crystal & system & functional & result \\
\hline
HfZrS$_2$Se$_2$ & two-dimensional crystal, +1% biaxial strain in its plane & PBEsol & energy relative to the unstrained cell 2.206 meV/atom; mean in-plane stress, positive in tension 0.889 N/m \\
chalcopyrite LiInTe$_2$ & - & PET-OMat-S (machine-learned potential) & shear modulus (Hill average) 8.83 GPa; Young's modulus (Hill average) 23.44 GPa; elastic constant C11 28.24 GPa; elastic constant C12 17.72 GPa; elastic constant C13 19.94 GPa; elastic constant C33 34.06 GPa \\